First-principles data

| crystal | symmetry | case | theory | remark | result | experiment |
|---|---|---|---|---|---|---|
| Ta2MoPd | P4/mmm | - | r²SCAN | - | volume 16.6 Å³ per atom | - |
| NiTa7 | No. 123 | - | HSE | - | volume 17.1 Å³ per atom | - |
| Ag3SeF | No. 146 | - | GGA-PBEsol | - | elastic Debye temperature 169.5 K | - |
| BaRh2Sn | R-3m | - | r²SCAN | - | density 7.590 g/cm³; mean distance to the nearest neighbour 2.791 Å; lattice constant a 4.567 Å; lattice constant c 16.78 Å; mean distance from the Sn site to its 6 nearest neighbours 2.664 Å | - |
| CuBC4N4 | P-43m | -1.2% biaxial strain in the (111) plane | r²SCAN | without LO-TO splitting | highest zone-center phonon frequency 2320 cm⁻¹ | - |
| VCoGa2 | No. 123 | - | HSE | without LO-TO splitting | highest zone-center phonon frequency 288 cm⁻¹ | - |
| WB | No. 11 | - | HISS | - | calculated band gap 0.00 eV | WB (β, orthorhombic Bf CrB-type, Cmcm): band gap 0 eV (metallic, no gap) |
| ReNiPdSe6 | P312 | - | HSE | - | calculated band gap 0.00 eV | - |
| Bi4PdRh | P2/m | - | GGA-PBEsol | - | density of states within about 0.4 eV of the Fermi level 0.309 states/eV per atom; highest zone-centre vibration of the computed cell 124.2 cm⁻¹ | - |
| NiAgIn4 | No. 123 | pressure: 1.5 GPa | AM05 | - | volume 20.8 Å³ per atom | - |
| Fe5Al4Si | No. 123 | (110) in-plane biaxial strain of +1.5% | HSE | doubtful: the cell isn't fully relaxed | calculated band gap 0.00 eV | - |
| BaHgAsH | P4/nmm | -1% biaxial strain in the (001) plane | HSE03 | - | volume 23.0 Å³ per atom | - |
| Cr2MoFe | No. 166 | - | LDA | - | net magnetic moment 0.00 μB per atom | - |
| LaPdSi | No. 187 | -1.2% axial strain in the [1-100] direction | GGA-PBEsol | - | lowest optical phonon at the zone centre (negative if imaginary) 91.07 cm⁻¹ | - |
| ZrSi | No. 11 | - | HSE | - | density of states within about 0.4 eV of the Fermi level 0.263 states/eV per atom | - |
| Ru2Cu | No. 139 | - | GGA-PBEsol | - | resistivity at 300 K 6.8 μΩ cm | - |
| Na2ZnSnS4 | No. 121 | - | r²SCAN | - | hole mass (harmonic mean over directions) 1.581 m_e; highest zone-centre vibration of the computed cell 343.8 cm⁻¹ | - |
| BaHBrCl | No. 6 | - | HSE06+BSE | - | refractive index at 589 nm with excitons 1.954 | - |
| HfTiOS | No. 186 | - | GGA-PBEsol | - | density of states within about 0.2 eV of the Fermi level 0.446 states/eV per atom; shear modulus (Hill average) 89.72 GPa; Young's modulus (Hill average) 232.4 GPa; elastic constant C11 279.4 GPa; elastic constant C12 130.8 GPa; elastic constant C13 147.3 GPa | - |
| TiCoSi | No. 189 | - | HISS | - | lowest optical phonon at the zone centre (negative if imaginary) 81.82 cm⁻¹ | - |
| SrCaMgSe3 | C2/c | - | HSE | - | lowest optical phonon at the zone centre (negative if imaginary) -72.58 cm⁻¹ | - |
| Cd2SnGeBr8 | No. 2 | - | r2SCAN+rVV10 | - | formation energy -1.05 eV per atom | - |
| InGa4AlP6 | No. 156 | - | LDA | - | formation energy -0.40 eV per atom | - |
| BaIr2Cu | No. 160 | - | r2SCAN-L | - | density of states within about 0.2 eV of the Fermi level 1.083 states/eV per atom; mean Fermi velocity 2.382 10⁵ m/s | - |